## tungsten titanium oxide (WTiO4) [Pnc2]
DFT-r2SCAN results
average DOS within approximately ±0.4 eV of the Fermi level: 0.634 states/eV per atom

## Ge2 Sb1 V1 [P3m1]
optB88-vdW results
average DOS within approximately ±0.4 eV of the Fermi level: 0.663 states/eV per atom

## titanium tantalum aluminum carbide (TiTa7Al2C6) [P3m1], -1% equibiaxial strain in (0001)
DFT-PBEsol results
average DOS within approximately ±0.4 eV of the Fermi level: 0.246 states/eV per atom
strain energy per atom: 4.244 meV/atom
average in-plane stress (tensile positive): -5.273 GPa

## Ga4 Ge1 Te7 [P-3m1], -3% uniaxial deformation along [1-100]
rev-vdW-DF2 results
average DOS within approximately ±0.4 eV of the Fermi level: 0.454 states/eV per atom
uniaxial normal stress (compression negative): -0.885 GPa

## Mg-Al-Cd compound Mg14AlCd [P-6m2]
SCAN results
average DOS within approximately ±0.4 eV of the Fermi level: 0.352 states/eV per atom

## titanium cobalt silicide (TiCoSi) [Pnma]
DFT (LDA) results
average DOS within approximately ±0.4 eV of the Fermi level: 0.754 states/eV per atom

## Ti2NbVO8 [Pmmm]
DFT-PBE results
average DOS within approximately ±0.4 eV of the Fermi level: 0.417 states/eV per atom
degree of spin polarisation around E_F: 60.05 %
maximum local spin moment: 1.346 Bohr magnetons

## Ag9In2Sn [P-3m1]
DFT-PBEsol results
average DOS within approximately ±0.4 eV of the Fermi level: 0.291 states/eV per atom